Computed values

r2SCAN+rVV10 run on TiSi (001)/PtCoO2 (0001) interface finished: ideal work of separation = 5.80 J m-2, shortest nearest-neighbor distance across the interface = 2.28 Å, work function difference (TiSi minus PtCoO2) = -1.30 eV
HSE06 with spin–orbit coupling run on AlAs1−xPx (x = 0.0625)/Ge heterostructure, (110) orientation, at the in-plane lattice constant of GaAs finished: valence-band edge of AlAs0.9375P0.0625 above that of Ge = -1.294 eV, computed E_g(AlAs0.9375P0.0625) = 1.986 eV, computed E_g(Ge) = 0.711 eV
r2SCAN with HSE06 band edges run on LuSi/Si (111) interface, with Te segregated at the interface (remark: this method failed its lab check) finished: electron injection barrier = 0.49 eV, hole injection barrier = 0.63 eV
r2SCAN+rVV10 run on NiAl (110)/Ni3P (110) interface finished: ideal work of separation = 2.94 J m-2, shortest nearest-neighbor distance across the interface = 2.30 Å, work function difference (NiAl minus Ni3P) = 0.03 eV
r2SCAN with HSE06 band edges run on TiPdGe/N-terminated diamond (111) interface (remark: this method failed its lab check) finished: electron injection barrier = 3.03 eV, hole injection barrier = 2.27 eV
HSE06 run on Sc in place of Ga or In at the interface of In0.5Ga0.5P on GaAs(001), 1.56×10¹⁴ per cm² finished: ΔE_seg (GaAs bulk → interface) = -0.37 eV, ΔE_seg (In0.5Ga0.5P bulk → interface) = 0.13 eV, partition energy in In0.5Ga0.5P relative to GaAs = -0.50 eV, shift in band alignment of In0.5Ga0.5P with respect to GaAs = 0.01 eV
dielectric-dependent PBE0 run on a-Ta0.9Si0.1O2.45 deposited on GaN (remark: a learned potential made the glass) finished: computed E_g of the dielectric = 5.789 eV
HSE06 with spin–orbit coupling run on Si0.25Ge0.75/Si0.75Ge0.25 on Si0.25Ge0.75(001) finished: conduction-band edge of Si0.75Ge0.25 above that of Si0.25Ge0.75 = -0.496 eV, valence-band edge of Si0.25Ge0.75 above that of Si0.75Ge0.25 = 0.276 eV, computed E_g(Si0.25Ge0.75) = 0.925 eV, computed E_g(Si0.75Ge0.25) = 0.704 eV
r2SCAN+rVV10 with HSE06 band edges run on Ga2AsP (001) [zincblende (100)]/MgSe (100) stack finished: valence-band edge of Ga2AsP above that of MgSe = 1.39 eV, conduction-band edge of Ga2AsP above that of MgSe = 0.61 eV
r2SCAN+rVV10 run on Al (111) deposited on Sr-terminated SrVO3 (001) (cubic perovskite type) (remark: this method failed its lab check) finished: ideal work of separation = 1.06 J m-2, W_ad (capped at 2γ_metal) = 1.06 J m-2, contact angle θ = 88 deg
r2SCAN with HSE06 band edges run on TiCr2/diamond (001) interface (remark: this method failed its lab check) finished: electron injection barrier = 3.52 eV, hole injection barrier = 1.78 eV
r2SCAN+rVV10 run on Ni (100)/AlB2-type YSi2 (10-10) interface finished: ideal work of separation = 4.14 J m-2, shortest nearest-neighbor distance across the interface = 2.15 Å, work function difference (Ni minus YSi2) = 0.38 eV